Calculated properties

β-Ga2O3 (space group C2/m), phosphorus-for-gallium substitution, charge state q = +2, on a Ga lattice site with tetrahedral coordination by PBEsol → dNN(P–O) 1.56 angstrom, radial force constant of the shortest P–O pair 27.3 eV/Å², distance between P and its 2nd closest neighboring O atom 1.56 angstrom, bond-stretching force constant between phosphorus and its 2nd closest oxygen atom 25.6 eV/Å², phosphorus–oxygen separation for the 3rd to 4th closest neighbouring oxygen atoms 1.57 angstrom, radial force constant per pair for the 3rd to 4th shortest P–O distances 23.7 eV/Å²
m-HfO2, phosphorus-for-hafnium substitution, defect charge -1, P relaxes away from the ideal site by r2SCAN → P–O distance (4th nearest O among the neighbors of P and of its original site) 2.72 angstrom, longitudinal spring constant between phosphorus and its 4th nearest oxygen atom among the neighbors of its relaxed and initial positions -0.3 eV/Å², P–O distance (5th nearest O among the neighbors of P and of its original site) 2.76 angstrom, longitudinal spring constant between phosphorus and its 5th nearest oxygen atom among the neighbors of its relaxed and initial positions -0.2 eV/Å², P–O distance (6th nearest O among the neighbors of P and of its original site) 2.77 angstrom, longitudinal spring constant between phosphorus and its 6th nearest oxygen atom among the neighbors of its relaxed and initial positions -0.4 eV/Å²
rutile SnO2, phosphorus-for-tin substitution, net charge +1 e by HSE06 → distance between P and its 4 nearest O neighbours 1.76 angstrom, stretching force constant between phosphorus and each of its 4 nearest oxygen atoms 1.4 eV/Å², 5th to 6th shortest P–O interatomic distance 1.80 angstrom, P–O stretching force constant for the 5th to 6th nearest O atoms -1.5 eV/Å²
ZnInGaO4 (space group R3m), phosphorus-for-oxygen substitution, ordered structural model, O site with 3 Ga and 1 Zn nearest neighbors, q = +1, P displaced from the site after relaxation by HSE06 (remark: its small supercell probably lowers the symmetry) → shortest P–O distance among the neighbors of P and of its initial site 1.65 angstrom, longitudinal spring constant between phosphorus and its nearest oxygen atom among the neighbors of its relaxed and initial positions 20.9 eV/Å², shortest P–Ga distance among the neighbors of P and of its initial site 2.14 angstrom, longitudinal spring constant between phosphorus and its nearest gallium atom among the neighbors of its relaxed and initial positions 17.3 eV/Å², phosphorus–gallium separation (2nd–3rd closest Ga atoms neighbouring P or its initial position) 2.27 angstrom, P–Ga stretching force constant for the 2nd to 3rd nearest Ga atoms among the neighbors of P and of its initial site 10.4 eV/Å²
MgO (space group Fm-3m), interstitial P, charge +3 by PBEsol → distance between P and its 3 nearest O neighbours 1.63 angstrom, stretching force constant between phosphorus and each of its 3 nearest oxygen atoms 19.9 eV/Å², dNN(P–Mg) 2.17 angstrom, radial force constant of the shortest P–Mg pair 18.4 eV/Å²
corundum (Al2O3), phosphorus interstitial defect, net charge +3 e by r2SCAN → distance between P and its 3 nearest O neighbours 1.59 angstrom, stretching force constant between phosphorus and each of its 3 nearest oxygen atoms 24.9 eV/Å², dNN(P–Al) 2.22 angstrom, radial force constant of the shortest P–Al pair 16.5 eV/Å²